First-principles data

amorphous gallium-zinc oxide (1:5 Ga:Zn), Zn atom (bonded to 4 O at 1.88 to 2.14 Å), sample 3, generated by quenching, no defect introduced | r2SCAN with semicore states (remark: such values missed their lab check; a learned potential made the glass) | quadrupole coupling C_Q of ⁶⁷Zn 27.7 MHz
amorphous indium-zinc oxide (1:5 In:Zn), Zn atom (bonded to 4 O; 2.64 Å from the defect) at an O vacancy (charge +2; the missing O was bonded to 2 In and 2 Zn; nearest metals In at 2.4 Å, In at 2.5 Å, Zn at 2.6 Å, Zn at 2.6 Å and Zn at 3.4 Å) | LAK on r2SCAN geometries (remark: such values missed their lab check; a learned potential made the glass; the sign means little, as η is near 1) | quadrupole coupling C_Q of ⁶⁷Zn 26.2 MHz
a-In–Ga–Zn–O with cation ratio In:Ga:Zn = 3:1:1, Zn atom (bonded to 4 O; 2.51 Å from the defect) at interstitial H (charge -1; as a hydroxyl; nearest metals Zn at 2.5 Å, In at 2.6 Å, In at 2.6 Å, Ga at 2.6 Å and In at 2.9 Å) | DFT (r2SCAN) (remark: such values missed their lab check; a learned potential made the glass; metals trap two of the electrons, and in HSE06 such forms are almost never as stable as charge +1; includes a lasting rearrangement of the glass) | quadrupole coupling C_Q of ⁶⁷Zn -23.8 MHz | field-gradient asymmetry η 0.64
a-In–Ga–Zn–O with cation ratio In:Ga:Zn = 1:1:4, Zn atom (bonded to 4 O; 2.60 Å from the defect) at an O vacancy holding two H (charge 0; as two H on metals; the missing O was bonded to 1 In, 1 Ga and 2 Zn; nearest metals Ga at 1.8 Å, Zn at 2.1 Å, In at 2.4 Å, Zn at 2.6 Å and Ga at 3.3 Å) | DFT (r2SCAN) (remark: such values missed their lab check; a learned potential made the glass) | quadrupole coupling C_Q of ⁶⁷Zn -18.2 MHz | field-gradient asymmetry η 0.68
amorphous indium-zinc oxide (1:2 In:Zn), Zn atom (neighbours O at 1.88, 1.96 and 2.02 Å; H at 1.68 Å; nearest metal Zn at 2.72 Å; 1.68 Å from the defect) at an O vacancy holding two H (charge +2; as one H on metal and a hydroxyl; the missing O was bonded to 1 In and 3 Zn; nearest metals Zn at 1.7 Å, In at 1.9 Å, Zn at 2.2 Å, Zn at 2.7 Å and In at 3.3 Å) | LAK on r2SCAN geometries (remark: such values missed their lab check; a learned potential made the glass) | quadrupole coupling C_Q of ⁶⁷Zn -23.4 MHz | field-gradient asymmetry η 0.45
a-In–Ga–Zn–O with cation ratio In:Ga:Zn = 1:3:6, Zn atom (bonded to 4 O; 3.70 Å from the defect) at interstitial H (charge -1; as H on metal; nearest metals Zn at 1.6 Å, Zn at 1.7 Å, Zn at 2.8 Å, Zn at 2.8 Å and Ga at 2.9 Å) | HSE06 on r2SCAN geometries (remark: such values missed their lab check; a learned potential made the glass; usually not the lowest form at this charge; includes a lasting rearrangement of the glass) | quadrupole coupling C_Q of ⁶⁷Zn -14.6 MHz
amorphous Ga-Zn oxide (Ga:Zn = 2:1), Zn atom (bonded to 4 O at 1.94 to 2.02 Å), defect-free, quenched sample 4 | LAK on r2SCAN geometries (remark: such values missed their lab check; a learned potential made the glass) | quadrupole coupling C_Q of ⁶⁷Zn 19.2 MHz
a-In–Ga–Zn–O with cation ratio In:Ga:Zn = 1:2:1, Zn atom (bonded to 4 O at 1.89 to 2.11 Å), sample 7, generated by quenching, no defect introduced | LAK on r2SCAN geometries (remark: such values missed their lab check; a learned potential made the glass; the sign means little, as η is near 1) | quadrupole coupling C_Q of ⁶⁷Zn 24.3 MHz
a-In–Ga–Zn–O with cation ratio In:Ga:Zn = 5:1:6, Zn atom (bonded to 4 O; 3.82 Å from the defect) at interstitial H (charge -1; as H on metal; nearest metals Zn at 1.7 Å, In at 1.9 Å, Zn at 2.2 Å, Zn at 3.3 Å and In at 3.5 Å) | LAK on r2SCAN geometries (remark: such values missed their lab check; a learned potential made the glass; usually not the lowest form at this charge) | quadrupole coupling C_Q of ⁶⁷Zn 21.7 MHz
amorphous gallium-zinc oxide (1:2 Ga:Zn), Zn atom (bonded to 4 O; 2.44 Å from the defect) at interstitial H (charge -1; as a hydroxyl; nearest metals Ga at 2.4 Å, Zn at 2.4 Å, Zn at 2.5 Å, Zn at 2.6 Å and Zn at 2.7 Å) | LAK on r2SCAN geometries (remark: such values missed their lab check; a learned potential made the glass; metals trap two of the electrons, and in HSE06 such forms are almost never as stable as charge +1) | quadrupole coupling C_Q of ⁶⁷Zn 31.1 MHz
a-In–Ga–Zn–O with cation ratio In:Ga:Zn = 2:1:2, Zn atom (bonded to 4 O; to 5 O without the defect; 3.31 Å from the defect) at interstitial H (charge -1; as a hydroxyl; nearest metals Ga at 2.3 Å, Zn at 2.4 Å, In at 2.9 Å, Zn at 3.1 Å and In at 3.3 Å) | LAK on r2SCAN geometries (remark: such values missed their lab check; a learned potential made the glass; the structure isn't a minimum in HSE06; metals trap two of the electrons, and in HSE06 such forms are almost never as stable as charge +1; includes a lasting rearrangement of the glass) | quadrupole coupling C_Q of ⁶⁷Zn -16.4 MHz
amorphous In-Zn oxide (In:Zn = 1:1), Zn atom (bonded to 4 O; 3.87 Å from the defect) at interstitial H (charge -1; as a hydroxyl; nearest metals In at 2.5 Å, In at 2.7 Å, In at 2.8 Å, In at 2.8 Å and In at 3.1 Å) | HSE06 on r2SCAN geometries (remark: such values missed their lab check; a learned potential made the glass; it may ionize in a larger cell; metals trap two of the electrons, and in HSE06 such forms are almost never as stable as charge +1) | quadrupole coupling C_Q of ⁶⁷Zn -15.2 MHz
amorphous indium-zinc oxide (1:3 In:Zn), Zn atom (bonded to 4 O; 3.84 Å from the defect) at an O vacancy with one H 3.7 Å away (charge -1; as H on metal; the missing O was bonded to 4 Zn; the metals nearest to the vacant site are Zn at 1.3 Å, Zn at 1.7 Å, Zn at 1.7 Å, Zn at 2.8 Å and In at 3.3 Å) | DFT (r2SCAN) (remark: such values missed their lab check; a learned potential made the glass; it may ionize in a larger cell; metals trap two of the electrons, and in HSE06 such forms are almost never as stable as charge +1; includes a lasting rearrangement of the glass) | quadrupole coupling C_Q of ⁶⁷Zn -23.7 MHz | field-gradient asymmetry η 0.28
amorphous InGaZnO4, Zn atom (bonded to 4 O; 2.55 Å from the defect) at an O vacancy with one H 2.2 Å away (charge -1; as H on metal; the missing O was bonded to 1 In, 1 Ga and 1 Zn; the metals nearest to the vacant site are In at 1.6 Å, Ga at 1.7 Å, Zn at 2.5 Å, Zn at 2.7 Å and Ga at 3.7 Å) | DFT (r2SCAN) (remark: such values missed their lab check; a learned potential made the glass; metals trap two of the electrons, and in HSE06 such forms are almost never as stable as charge +1) | quadrupole coupling C_Q of ⁶⁷Zn 34.5 MHz | field-gradient asymmetry η 0.83
amorphous In-Ga-Zn oxide (In:Ga:Zn = 2:1:3), Zn atom (bonded to 4 O at 1.96 to 2.07 Å), defect-free, quenched sample 3 | LAK on r2SCAN geometries (remark: such values missed their lab check; a learned potential made the glass) | quadrupole coupling C_Q of ⁶⁷Zn 19.0 MHz
a-In–Ga–Zn–O with cation ratio In:Ga:Zn = 1:3:2, Zn atom (bonded to 3 O at 1.82 to 1.97 Å), sample 8, generated by quenching, no defect introduced | LAK on r2SCAN geometries (remark: such values missed their lab check; a learned potential made the glass) | quadrupole coupling C_Q of ⁶⁷Zn 46.8 MHz